DFT results

According to ωB97M-V without VV10//ωB97X-D3(BJ), gaseous ZrCl3(OCH2CF3) (name: trichloro(2,2,2-trifluoroethoxo)zirconium) has a permanent dipole moment of 2.60 D.
According to PBE0-D3(BJ), gaseous Ga(OtBu)3 has a dipole moment μ of 0.02 D, an energy of the highest-lying occupied molecular orbital of -7.66 eV, a calculated HOMO-LUMO energy gap of 7.11 eV, a zero-point correction of 991.3 kJ mol⁻¹, a standard molar entropy at 298 K of 621 J/(mol K) and a harmonic frequency of the strongest IR band of 994 cm⁻¹.